LDA predicts that a (001)-oriented surface of MnP-type IrSi has a specific surface energy of 2.51 J/m^2.
r²SCAN gives a neutral vacancy on the S sublattice in HfSr2S4 in Pbam a net magnetic moment of the vacancy supercell relative to the pristine supercell of 1.53 μ_B.